Calculated properties

Ga₂AlLi₃O₆ [C2/m, #12] by PBEsol -> Li-site bond length averaged over the 6 nearest neighbours 2.128 Å